Simulation summary

## amorphous InGaZnO4 (cooled at 270 K/ps), O atom (bonded to 2 In and 1 Zn; 3.32 Å from the defect) at interstitial H (charge +1; as a hydroxyl; nearest metals Zn at 2.3 Å, In at 2.5 Å, Zn at 2.8 Å, In at 2.9 Å and Zn at 3.1 Å)
LAK on r²SCAN geometries results
remark: such values missed their lab check; a learned potential made the glass
quadrupole coupling C_Q of ¹⁷O: 4.73 MHz

## reaction Ta(N(CH3)2)4(NH2)* → Ta(N(CH3)2)4(NH)* + H* on N-terminated ε-TaN(10-11)
rev-vdW-DF2 results
N-H distance in the transition state (breaking bond): 1.34 Å
magnitude of the transition state's imaginary frequency (rigid slab): 1546 cm-1
net Bader charge on the adsorbate in the transition state: -0.31 e
zero-point correction to the forward barrier: -0.13 eV

## isolated Ir adatom on Ir(111) biaxially stretched by 3%
DFT (PBEsol) results
remark: not checked against measurements
hopping diffusion barrier in the easiest direction: 0.763 eV

## Ca–Ta pair (neutral atoms, isolated), lowest-energy electronic solution found, head-on encounter, energy as E_CM
scalar-relativistic MP2 results
remark: not checked against measurements; lacks spin-orbit coupling, which matters here
distance of closest approach (at 3 eV): 1.893 Å
distance of closest approach (at 10 eV): 1.612 Å
distance of closest approach (at 30 eV): 1.358 Å
distance of closest approach (at 100 eV): 1.074 Å